With PBEsol, we obtain for Sn4InAg2Au (P-3m1, No. 164) a lowest zone-center optical phonon frequency (negative if imaginary) of 36.68 cm^-1.